Computed values

| Formula | Symmetry | Case | Functional | Remark | Result |
|---|---|---|---|---|---|
| C2 O6 Sr1 Zn1 | No. 148 | - | MACE-MPA-0 (machine-learned potential) | - | formation energy -2.01 eV per atom |
| Al1 Hf2(100) | No. 140 | 16.9 Å film | BLYP | - | work function 2.58 eV |
| In1 Si1 Te3 | No. 12 | sheet, 1 layer | HSE06+D3 | - | cleavage energy 0.19 J/m² |
| Bi1 Cd1 K1 | No. 129 | - | PBEsol | - | volume 33.0 Å³ per atom |
| Sc4Ir2Rh | R-3m | (0001) surface, 21.9 Å film | HSE06 | doubtful: it includes the strain energy of another functional's geometry | surface energy 1.15 J/m² |
| Ga3AlPAs3 | P3m1 | (11-20) surface, 7.9 Å film | HSE06 | - | calculated band gap 2.18 eV |
| YTi2Co2 | I4/mmm | (100) surface, 16.4 Å film | BEEF-vdW | - | density of states within about 0.2 eV of the Fermi level 1.028 states/eV per atom |
| C1 Sb1 Ti2(11-20) | No. 166 | 4.8 Å film | SevenNet-l3i5 (machine-learned potential) | - | surface energy 1.62 J/m² |
| I2 Mg1 | No. 166 | - | LDA | - | mean electron effective mass 0.61 electron masses |
| A15 Ta3Pt | - | - | vdW-DF-cx | doubtful: the average over energy may be far from the value at the Fermi level itself, and can even change the other way | density of states within about 0.4 eV of the Fermi level 0.984 states/eV per atom |
| BaCu4As2 | R-3m | Sn substituting for As, 1 in 8 | r2SCAN | - | lattice constant a 4.208 Å; lattice constant c 24.98 Å; mean distance from the doped site to its 7 nearest neighbours 2.652 Å; change in volume per atom 2.023 % |
| Ba2 F6 Mg1 | - | (100) film, about 8 Å thick (on the ordered crystal's own axes), with Br for the outermost F | LDA | - | calculated smallest direct gap 4.553 eV |
| BaSr3Zn2 | C2/m | (110) surface, 8.6 Å film | PBEsol | - | calculated band gap 0.00 eV |
| Au1 Ga1 Zr1 | - | (11-20) film, about 9 Å thick | LDA | - | work function 4.42 eV |
| Ge1 Si3 V1 W1 | No. 38 | - | PBEsol | - | density of states within about 0.2 eV of the Fermi level 0.333 states/eV per atom |
| BaPdCuGa2 | Cmme | Ni substituting for Pd, 1 in 6 | r2SCAN | - | substitution energy 0.97 eV |